| crystal | symmetry | functional | calculated direct gap Eg^dir [eV] | calculated band gap with SOC [eV] | calculated SOC-corrected minimum direct gap [eV] |
|---|---|---|---|---|---|
| Pb2SnF8 | C2/m | HSE06 | 5.69 | 5.28 | 5.53 |